DFT results

crystal & symmetry & case & functional & remark & result \\
\hline
half-Heusler SnPtTi & - & - & Meep, on r2SCAN with the gap of HSE06 & - & WGP ER (λ = 193 nm) 25.6 dB; pass-axis transmittance of the wire grid at 193 nm 33 % \\
Ni$_2$Tm$_6$Ge & Immm & - & r2SCAN, from the optical spectrum & - & ω$_p$,intra 1.76 eV \\
ZnSc$_4$ & C2/m & - & PBEsol & - & calculated bandgap energy 0.00 eV \\
AlZn$_2$AgSe$_4$ & I$\bar{4}$2m & - & r2SCAN+rVV10 & - & magnetic moment per atom 0.00 μB/atom \\
Zr5Sb3S & P63/mcm & - & r2SCAN & - & magnetic moment per atom 0.00 μB/atom \\
(110) MnMgLa$_2$O$_6$ surface & P2$_1$/c & - & r2SCAN+U & - & surface energy γ 1.47 J/m2 \\
V$_2$NbO$_6$ & P1 & - & r2SCAN+U & - & volume 11.4 Å3/atom \\
Ga$_{16}$Au$_{10}$Na$_5$ & P6$_3$/m & - & r2SCAN & - & incompressibility 71 GPa \\
CaTe$_3$O$_8$ & P4$_2$/m & - & r2SCAN & - & r2SCAN electronic dielectric constant 4.78 \\
Rb2Pd3S4 & Fmmm & - & r2SCAN+rVV10 & - & formation energy per atom -0.85 eV atom⁻¹ \\
(21$\bar{3}$0) Al$_3$RuHf$_2$ surface & P6$_3$/mmc & - & r2SCAN & - & surface energy γ 2.02 J/m2 \\
HgBa$_8$N$_4$ & R$\bar{3}$m & - & r2SCAN+rVV10 & the magnetic order is undecided & magnetic moment per atom 0.00 μB/atom \\
(001) BiGa$_2$As surface & I$\bar{4}$2d & - & r2SCAN+rVV10 & - & surface energy γ 0.79 J/m2 \\
InPd$_4$Mn$_2$Sb & P4/mmm & - & r2SCAN & - & formation energy per atom -0.51 eV atom⁻¹ \\
rankinite (tricalcium disilicate) & - & - & r2SCAN & - & degree of cancellation of the positive thermal expansivity contribution by negative-γ phonon modes at T = 300 K (r2SCAN meta-GGA) 0.00 %; mean linear thermal expansion coefficient at 300 K within the full quasi-harmonic approximation (r2SCAN) 11.4 10⁻⁶/K; E·⟨α$_L$⟩² (⟨α$_L$⟩ from r2SCAN at T = 300 K) 14.3 J/(m³ K²) \\
Ba2MgGe2O7 & P-421m & (101) surface & r2SCAN & - & VBM depth below vacuum 5.42 eV \\
(001) Ga$_3$Nb$_5$ surface & I4/mcm & - & r2SCAN & - & surface energy γ 2.23 J/m2 \\
Y$_2$SeS$_2$ & Immm & - & HSE06+D3 & - & formation energy per atom -2.32 eV atom⁻¹ \\
(105) Ni$_2$Fe$_3$ surface & I4/mmm & - & r2SCAN & - & surface energy γ 2.33 J/m2 \\
SnCaF$_4$ & P4/mmm & - & phonons at Γ and the response to a field (r2SCAN+rVV10) & - & effective PO phonon energy ħω_PO 43 meV \\
Ga$_2$GeTe & I$\bar{4}$2d & temperature: 300, grain: 20, mass of: Te, mass: 72.6 & Boltzmann equation in r2SCAN, with Te's mass set to 72.6 & - & average lattice thermal conductivity at 300 K (BTE, r2SCAN) with the atomic mass of one element changed 10.63 W m⁻¹ K⁻¹; r2SCAN Boltzmann-transport lattice thermal conductivity κ$_l$ along the best-conducting direction at 300 K after mass substitution on one element 10.94 W m⁻¹ K⁻¹; lattice thermal conductivity along the least conductive direction at 300 K (BTE, r2SCAN, one element's atomic mass modified) 10.03 W m⁻¹ K⁻¹; lattice thermal conductivity anisotropy κ$_{max}$/κ$_{min}$ at 300 K with one element's mass changed (BTE, r2SCAN) 1.09; orientationally averaged lattice thermal conductivity κ$_l$ at 300 K with monoisotopic elements and mass substitution on one species (Peierls–Boltzmann equation, r2SCAN) 10.90 W m⁻¹ K⁻¹; average frequency-normalised phonon broadening at 300 K from Boltzmann transport in r2SCAN with a modified mass for one element 0.89 % \\
SnHgS$_3$ & P2$_1$/m & - & r2SCAN & - & shear modulus 17 GPa; Young's modulus 44 GPa \\
Cd$_2$HgSe$_3$ & Cc & - & derived from AMSET without the carriers' screening of phonons (r2SCAN's bands fitted to HSE06's, with spin-orbit coupling), and from the phonons' Boltzmann equation (r2SCAN+rVV10) & - & ZT_max (p-type, T = 300 K, calculated κ$_{ph}$) 0.195 \\
Zn$_3$Pm & P6$_3$/mmc & - & r2SCAN with the coupling to phonons & - & γ (r2SCAN) 8.64 mJ/(mol K²) \\